Formula	Space group	Theory	Remark	Result
triclinic MgSO4·5H2O	P-1, triclinic	r2SCAN+rVV10	-	elastic constant (C11) 70.6 GPa; elastic constant (C12) 38.3 GPa; elastic constant (C13) 25.5 GPa; elastic constant (C22) 71.1 GPa; elastic constant (C23) 24.9 GPa; elastic constant (C33) 60.3 GPa
monoclinic Y5Sc4Al4	C2/m, monoclinic	r2SCAN	metallic, and in good metals electrons carry most of the heat	bulk over shear modulus 1.81; longitudinal sound speed 5.29 km/s; transverse sound speed 2.98 km/s; mean sound speed 3.32 km/s; Debye temperature 336 K; minimum lattice thermal conductivity 0.73 W/(m K)
monoclinic CeVOTe2	C2/m, monoclinic	r2SCAN	-	calculated band gap with spin-orbit coupling 0.00 eV
rhombohedral Sc4MgPd2Ag	R-3m, rhombohedral	r2SCAN	-	bulk modulus 91 GPa
MgIn6Sn2	P-3m1	r2SCAN	-	reflectance (450 nm) 88 %; reflectance (550 nm) 87 %; reflectance (633 nm) 87 %; reflectance (650 nm) 87 %
tetragonal Y2CoPd	P4/mmm, tetragonal	r2SCAN	-	field gradient Vzz (Y) 0.94 ×10²¹ V/m²; field gradient's asymmetry (Y) 0.00; field gradient Vzz (Co) 1.16 ×10²¹ V/m²; field gradient's asymmetry (Co) 0.00; quadrupole coupling size (Co) 11.8 MHz; highest NQR line (Co) 2.52 MHz
triclinic (H3O)ReO4	P-1, triclinic	r2SCAN+SOC	-	r2SCAN gap with the coupling 4.48 eV
tetragonal Rh5Zn	P4/mmm, tetragonal	r2SCAN	-	unscreened plasma energy of free electrons 6.49 eV; least unscreened plasma energy over polarisations 5.43 eV; plasmonic quality −ε1/ε2 at 633 nm 0.91; sunlight absorbed by an opaque piece 20 %; daylight through a 10 nm film 12 %; width of hyperbolic range 0.00 eV